First-principles data

At the r2SCAN+U level, Sc2GaTiO5 [P2/c] shows a net magnetization of 0.0 μ_B/atom. According to r2SCAN+rVV10, O<sub>2</sub>V(M) has a net magnetization of 0.3 μ_B/atom. According to DFT-r2SCAN, CGa<sub>7</sub> [P1] has a net magnetization of 0.0 μ_B/atom. At the rev-vdW-DF2 level, 1T-Te<sub>2</sub>Ti [P-3m1] shows a net magnetization of 0.0 μ_B/atom. At the r2SCAN+rVV10 level, SiSb4 [I41/a] shows a net magnetization of 0.0 μ_B/atom. At the DFT-r2SCAN level, NdO<sub>5</sub>Ru<sub>2</sub> [Pnma] (remark: 4f moments left out) shows a net magnetization of 0.0 μ_B/atom. At the DFT-r2SCAN level, Ba<sub>2</sub>CuN<sub>3</sub>Ti [Pmma] shows a net magnetization of 0.0 μ_B/atom. At the r2SCAN+rVV10 level, NbSe<sub>3</sub> [P2<sub>1</sub>/m] shows a net magnetization of 0.0 μ_B/atom.